Calculated properties

| Formula | Case | Functional | Remark | Minimum N–H bond length [Å] | Largest bond length d(N–H) [Å] | N–Si bond length to the surface [Å] | Shortest donated H-bond distance d(H···N) [Å] | Height along the surface normal, measured from the adsorbate-free slab's topmost heavy atom [Å] |
|---|---|---|---|---|---|---|---|---|
| β-Si3N4 (0001) surface without adsorbates | N atom (bonded to 3 H, and to Si of the surface; donating 2 H bonds to N) of intact adsorbed NH3, at a coverage of 0.67/nm² | r²SCAN+rVV10 | the surface is metastable, as it has a lower form | 1.01 | 1.06 | 1.84 | 1.73 | 1.1 |